Computed values

## Fe₄Pt [I4/m, no. 87]
r²SCAN results
volumetric mass density: 10.99 g/cm^3
energy above the convex hull of competing phases: 4 meV per atom
D(EF): 0.53 per eV per atom

## Y₃Pd₂Au₃ [P4/mmm, no. 123]
r²SCAN results
volumetric mass density: 10.71 g/cm^3
energy above the convex hull of competing phases: 52 meV per atom
energy of cohesion: 4.73 eV per atom
D(EF): 0.47 per eV per atom

## K₂VS₂F [P3̄m1, no. 164]
r²SCAN results
volumetric mass density: 2.92 g/cm^3
energy above the convex hull of competing phases: 34 meV per atom
energy of cohesion: 4.05 eV per atom

## LiTeBr₄ [Cccm, no. 66]
r2SCAN+rVV10 results
volumetric mass density: 4.33 g/cm^3
energy above the convex hull of competing phases: 49 meV per atom
energy of cohesion: 2.46 eV per atom
D(EF): 0.12 per eV per atom

## Ti₆Ni₁₆Si₇ G-phase
PBEsol results
volumetric mass density: 6.99 g/cm^3
energy above the convex hull of competing phases: -57 meV per atom
D(EF): 0.60 per eV per atom

## ordered CdTe₀.₂₅S₀.₇₅ [I4̄2m, no. 121]
r2SCAN+rVV10 results
volumetric mass density: 5.14 g/cm^3
energy above the convex hull of competing phases: 23 meV per atom
energy of cohesion: 2.83 eV per atom

## IrCu₃ [Pm3̄m, no. 221]
r²SCAN results
volumetric mass density: 13.00 g/cm^3
energy above the convex hull of competing phases: 108 meV per atom
energy of cohesion: 4.59 eV per atom
D(EF): 0.65 per eV per atom

## Ti7TaC8 [Fm-3m]
r²SCAN results
volumetric mass density: 6.19 g/cm^3
energy above the convex hull of competing phases: -2 meV per atom
energy of cohesion: 7.33 eV per atom
D(EF): 0.17 per eV per atom

## Sc₂Zr₄N₃ [P4₂/mnm, no. 136]
r²SCAN results
volumetric mass density: 5.75 g/cm^3
energy above the convex hull of competing phases: 83 meV per atom
energy of cohesion: 6.38 eV per atom
D(EF): 0.54 per eV per atom

## Y₃ZrN₄ [Cmmm, no. 65]
r²SCAN results
volumetric mass density: 6.21 g/cm^3
energy above the convex hull of competing phases: 6 meV per atom
energy of cohesion: 6.62 eV per atom
D(EF): 0.15 per eV per atom

## Rh₃AuZn₄ [Pmmm, no. 47]
r²SCAN results
volumetric mass density: 11.56 g/cm^3
energy above the convex hull of competing phases: 7 meV per atom
energy of cohesion: 3.64 eV per atom
D(EF): 0.29 per eV per atom

## Bi₃NbO₇ [C222₁, no. 20]
r²SCAN results
volumetric mass density: 8.44 g/cm^3
energy above the convex hull of competing phases: 17 meV per atom
energy of cohesion: 4.84 eV per atom

## TiGeTe4 [P2/m]
r2SCAN+D4 results
volumetric mass density: 6.10 g/cm^3
energy above the convex hull of competing phases: 82 meV per atom
D(EF): 0.50 per eV per atom

## DySnSbO₆ [P312, no. 149]
r²SCAN results
volumetric mass density: 7.05 g/cm^3
energy above the convex hull of competing phases: 28 meV per atom

## Cu₂CdSnTe₄ [I4̄2m, no. 121]
r2SCAN+rVV10 results
volumetric mass density: 6.06 g/cm^3
energy above the convex hull of competing phases: 13 meV per atom
energy of cohesion: 3.11 eV per atom
experiment: density 6.127 g/cm³ (stannite, 300 K, X-ray)

## Ni₄CuZn₃ [P4/mmm, no. 123]
r²SCAN results
volumetric mass density: 9.02 g/cm^3
energy above the convex hull of competing phases: 12 meV per atom
energy of cohesion: 3.54 eV per atom
D(EF): 0.35 per eV per atom